First-principles data

Within HSE06 hybrid DFT, AgInSeS [I212121] is found to have a mixing energy relative to AgInSe₂ and AgInS₂ in the I4̄2d structure of 4.152 meV atom⁻¹.
Ag₂In₂SeS₃ [C2] was studied in HSE06 hybrid DFT, where its mixing energy relative to AgInSe₂ and AgInS₂ in the I4̄2d structure equals 2.660 meV atom⁻¹.